1. the aqueous equilibrium [Co(H2PO4)(H2O)5]²⁺ ⇌ [Co(HPO4)(H2O)5]⁺ + H⁺, ligand, in any protonation state: phosphate: PBE0-D3(BJ)/SMD//B3LYP-D4 with no outer waters and a literature proton hydration energy (remark: the same calculation in ωB97M-V/SMD missed its lab check; the method's mean absolute error on like measurements is 4.1 log units) pKa at 25 °C -1.3